DFT results

Task: estimate the WC result for AgIr (space group P4/mmm).
Answer: mean density of states in a window of roughly ±0.4 eV centred on EF 1.337 states/eV per atom and max. atomic spin moment ms 0.004 μ_B